DFT results

formula; case; method; remark; decadic logarithm of the reactive sticking coefficient at 300 °C in the absence of blocking by the layer
the reaction NH3* → NH2* + H* on Mo(110) precovered with 10.7 O per nm²; 1.12 nm² cell; harmonic transition-state theory on r2SCAN+rVV10//rev-vdW-DF2; "the same calculation in rev-vdW-DF2 missed its lab check on clean surfaces' barriers; the layer has a lower arrangement that the search missed; the barrier may be too high, as the path starts above the reactants' lowest state; any barrier to entering the layer is left out"; -1.1
the reaction RuO3* → RuO2* + O* on Ru(0001) precovered with 3.9 C per nm²; 1.02 nm² cell; harmonic transition-state theory on optB88-vdW//rev-vdW-DF2; "the same calculation in rev-vdW-DF2 missed its lab check on clean surfaces' barriers; the search may have missed a lower arrangement of the layer; any barrier to entering the layer is left out"; 0.0
the reaction Rh(acac)3* → Rh(CH3C(O)CHC(CH2)O)(acac)2* + H* on Rh(111) precovered with 3.8 CO per nm²; 1.57 nm² cell, acac: acetylacetonate; harmonic transition-state theory on r2SCAN+rVV10//rev-vdW-DF2; "the same calculation in rev-vdW-DF2 missed its lab check on clean surfaces' barriers; the barrier may be too high, as the path starts above the reactants' lowest state; any barrier to entering the layer is left out; the slab's lower magnetic state isn't used; may be too fast, as any rise to the separated fragments isn't counted"; 0.0
reaction Ir(EtCp)(cod)* → Ir(cyclo[CCH2CH2CHCHCH2CH2CH])(EtCp)* + H* on Ir(111) precovered with 5.6 NH per nm²; 1.61 nm² cell, cod: 1,5-cyclooctadiene; harmonic transition-state theory on optB88-vdW//rev-vdW-DF2; "the same calculation in rev-vdW-DF2 missed its lab check on clean surfaces' barriers; the layer has a lower arrangement that the search missed; the layer rearranges into a higher form than its reference, and a lower one may exist; the search may have missed a lower arrangement of the layer; any barrier to entering the layer is left out; may be too fast, as any rise to the separated fragments isn't counted"; -4.8
splitting of AlH(CH₃)₂* into AlH(CH₃)* and CH₃* on the aluminum-terminated (001) face of theta-CuAl₂ already bearing 2.2 acetylacetonate groups per square nanometer; 1.83 nm² cell, acac: acetylacetonate; harmonic transition-state theory on rev-vdW-DF2; "this method missed its lab check on clean surfaces' barriers; the layer has a lower arrangement that the search missed; the surface itself rearranges; counts from the reactant's rearranged layer"; 0.0